DFT results

## Ge (germanium), substitutional Ga atom, in the growth limit that most favours this defect
r²SCAN with HSE06 band edges results
defect formation energy of the 0 charge state for EF at the valence band edge: 0.17 eV
defect formation energy of the -1 charge state for EF at the valence band edge: 0.18 eV

## rhombohedral In2C3N6 (No. 167), N on the In site, assuming phase equilibrium with the bulk decomposition products
r²SCAN with HSE06 band edges results
defect formation energy of the +2 charge state for EF at the valence band edge: 6.61 eV
defect formation energy of the +1 charge state for EF at the valence band edge: 7.07 eV
defect formation energy of the 0 charge state for EF at the valence band edge: 7.14 eV
defect formation energy of the -1 charge state for EF at the valence band edge: 9.03 eV
defect formation energy of the -2 charge state for EF at the valence band edge: 11.87 eV

## zinc-blende CdS (F-43m), Cd vacancy, in the growth that favours it most
r²SCAN with HSE06 band edges results
remark: further charges may be stable
defect formation energy of the +4 charge state for EF at the valence band edge: 0.99 eV
defect formation energy of the +3 charge state for EF at the valence band edge: 1.21 eV
defect formation energy of the +2 charge state for EF at the valence band edge: 1.25 eV
defect formation energy of the 0 charge state for EF at the valence band edge: 2.69 eV
defect formation energy of the -1 charge state for EF at the valence band edge: 3.36 eV
defect formation energy of the -2 charge state for EF at the valence band edge: 4.52 eV

## orthorhombic Zn2SnO4 (dizinc stannate) (No. 65), Zn on the Sn site, in the growth limit that most favours this defect
r²SCAN with HSE06 band edges results
remark: further charges may be stable
defect formation energy of the -1 charge state for EF at the valence band edge: 3.76 eV
defect formation energy of the -2 charge state for EF at the valence band edge: 5.33 eV